DFT results

Formula, Space group, System, Theory, Result, measured
Re-Os-Al compound Re2OsAl2, "I4/mmm, #139", -, r2SCAN, net spin moment 0.00 μB per atom, -
KNbSe2, P21/m, -, HSE06, calculated E_gap 0.00 eV, -
Pd-Au-Be compound PdAu2Be3, "P-3m1, #164", -, r2SCAN, mass density 11.94 g/cm^3; atomization energy per atom 3.98 eV per atom; Fermi-level density of states 0.266 per eV per atom, -
Si12BC11, "P3m1, #156", spin-orbit: if heavy, r2SCAN, "electrical resistivity of a square nanowire 8 nm wide at room temperature (r2SCAN, with any SOC correction) 96.9 micro-ohm cm", -
fluorite-type Al2Cu(210) slab, -, -, r2SCAN, work function Φ 4.30 eV, -
Mg3Se2S, "P63/mmc, #194", -, HSE06, "Nv*K* (electrons, HSE06) 3.6; HSE06 electron effective mass along the lightest direction 0.35 mₑ; HSE06 electron effective mass along the heaviest direction 0.78 mₑ; HSE06 minimum direct CB1–CB2 splitting near the CBM 0.11 eV; assured electron complexity factor (HSE06) 3.6; assured m*_DOS,e (HSE06) 1.00 mₑ", -
potassium copper telluride (KCu2Te2), "I4/mmm, #139", (001) face, r2SCAN, specific surface energy 0.27 J/m2, -
GaSeO4F, "C2/c, #15", -, HSE06, volume 12.9 Å³ per atom, -
GeIrSe, P21/c, -, r2SCAN+rVV10, bulk modulus B 154 GPa, -
strontium bismuth oxide (Sr2Bi2O5), "Pnma, #62", (100) face, r2SCAN, specific surface energy 0.17 J/m2, -
rubidium thorium selenide (Rb12Th6Se19), "P1, #1", -, the Bethe-Salpeter equation (on r2SCAN's bands), BSE binding energy of the lowest singlet exciton 1.060 eV; singlet–triplet energy gap ΔEST 314.2 meV; energy of the first non-dark singlet exciton relative to the lowest singlet 291 meV; energy offset ΔE of the lowest optically bright exciton from the lowest singlet state 727 meV, -
lithium aluminum boride (Li2AlB2), "R-3m, #166", spin-orbit: if heavy, r2SCAN with the coupling to phonons, "electronic heat capacity coefficient calculated with r2SCAN, after any correction for spin-orbit interaction 4.91 mJ/(mol K²)", -
TiRuGe, P-62m, -, r2SCAN, mass density 8.22 g/cm^3; decomposition energy ΔEd (compound minus competing phases) 55 meV/atom; atomization energy per atom 5.63 eV per atom; Fermi-level density of states 0.60 per eV per atom, -
Hf-Zn-Al compound HfZnAl2, "P4/mmm, #123", (111) face, r2SCAN, specific surface energy 1.66 J/m2, -
titanium gallium oxide (Ti2GaO), "P63/mmc, #194", -, "r2SCAN, from the optical spectrum", conduction-electron plasma energy 2.35 eV, -
Ta-W-Tc compound Ta2WTc, "Fm-3m, #225", -, r2SCAN, transport spin polarisation Pt (negative for minority spin) 0.00 %; minimum plasma frequency over all directions 6.66 eV; highest Drude plasma frequency along any direction 6.66 eV; resistivity–mean free path product 8.8 10⁻¹⁶ Ω m²; ρλ along the best axis 8.8 10⁻¹⁶ Ω m²; resistivity scaling figure of merit ρ0 × λ (worst axis) 8.8 10⁻¹⁶ Ω m², -
KYMg2S4, R-3m, -, HSE06, volume 24.5 Å³ per atom, -
indium aluminum fluoride (InAl2F7), "Pmc21, #26", -, "an optimally tuned hybrid (PBE-based, with a spin-orbit correction)", calculated band gap indirectness (E_dir − Eg) from the optimally tuned hybrid 0.00 eV, -
Li4B3C5, "Pmm2, #25", -, r2SCAN, decomposition energy ΔEd (compound minus competing phases) 39 meV/atom; Fermi-level density of states 0.07 per eV per atom, -
Ta-V-W-Re compound Ta2VWRe4, "R-3m, #166", -, r2SCAN, net spin moment 0.00 μB per atom, -
zirconium tin boride (Zr5Sn3B), "P63/mcm, #193", spin-orbit: if heavy, "the Boltzmann equation for a metal (on r2SCAN's electron-phonon coupling, with PBEsol's spin-orbit correction)", "electron-phonon resistivity ρe-ph at room temperature 59.82 micro-ohm cm; ρph(300 K) along the best-conducting direction (r2SCAN, SOC-corrected where applicable) 30.07 micro-ohm cm; maximum-to-minimum directional resistivity ratio from r2SCAN with any spin-orbit coupling correction 3.94; 300 K mean free path of conduction electrons 4.7 nm; Drude relaxation time at room temperature (r2SCAN, with any spin-orbit correction) 11.5 fs; electrical resistivity of a square nanowire 8 nm wide at room temperature (r2SCAN, with any SOC correction) 35.6 micro-ohm cm", -
Ag2Zn2ThSiO4(AsO4)2, I41/acd, -, r2SCAN, bulk modulus B 131 GPa, -
gold scandium oxide (AuScO2), "R-3m, #166", "temperature: 300, mass of: Au, mass: 63.5", "Boltzmann equation in r2SCAN, with Au's mass set to 63.5", "orientation-averaged phonon thermal conductivity at room temperature from the Boltzmann transport equation using r²SCAN and a modified mass for one element 20.79 W m⁻¹ K⁻¹; r2SCAN Boltzmann-transport lattice thermal conductivity κl along the best-conducting direction at room temperature after mass substitution on one element 29.65 W m⁻¹ K⁻¹; lattice thermal conductivity along the least conductive direction at room temperature (BTE, r2SCAN, one element's atomic mass modified) 16.37 W m⁻¹ K⁻¹; κL,max/κL,min at room temperature (r²SCAN, BTE, mass of one element modified) 1.81; mean phonon thermal conductivity of the isotopically pure crystal at room temperature from the Boltzmann transport equation in r2SCAN, with the mass of one element altered 20.80 W m⁻¹ K⁻¹; mean relative phonon linewidth at room temperature (BTE, r2SCAN, one element's mass changed) 1.51 %", -
zirconium sulfide (Zr5S8), "R-3m, #166", -, r2SCAN, volume 21.1 Å³ per atom, -
YSbO3, R-3, -, vdW-DF-cx, net spin moment 0.00 μB per atom, -
lanthanum titanium tantalum oxide (LaTiTaO6), "P312, #149", -, r2SCAN, formation energy -3.46 eV per atom, -
rock salt SrO, "Fm-3m, #225", -, r2SCAN, mass density 5.01 g/cm^3; decomposition energy ΔEd (compound minus competing phases) -830 meV/atom; atomization energy per atom 5.29 eV per atom, "density 4.99 g/cm³ (rock salt, 300 K, X-ray density), cohesive energy 239.8 kcal/mol (atomization energy per formula unit)"
lithium scandium indium sulfide (LiSc2InS4), "R-3m, #166", -, r2SCAN, volume 20.2 Å³ per atom, -
Bi2Ti2O7, P41212, -, "r2SCANh, of the electrons alone, at long wavelengths", real part of the refractive index 2.478; birefringence magnitude 0.018, -
Ga3OCl5(010) slab, "P-1, #2", -, r2SCAN+rVV10, specific surface energy 0.09 J/m2, -
Rb4Al2O5, P21/c, -, r2SCAN, mass density 3.89 g/cm^3; decomposition energy ΔEd (compound minus competing phases) 24 meV/atom; atomization energy per atom 4.55 eV per atom, -
lutetium gold antimonide (Lu3Au3Sb4), "I-43d, #220", -, "a learned potential, quasi-harmonic to first order, on a structure that the potential relaxed and DFT didn't", "average linear thermal expansion coefficient at room temperature (machine-learning potential) 11.4 ×10⁻⁶ K⁻¹; MLIP-predicted mean CLTE, 300 K to 1000 K 11.6 ×10⁻⁶ K⁻¹; Grüneisen parameter γ at room temperature (MLIP) 1.92; αV KT (300 K, ML potential) 3.39 MPa/K; αa(300 K) from a machine-learned interatomic potential 11.4 ×10⁻⁶ K⁻¹; linear thermal expansion coefficient along the b axis at room temperature from a machine-learned potential 11.4 ×10⁻⁶ K⁻¹", -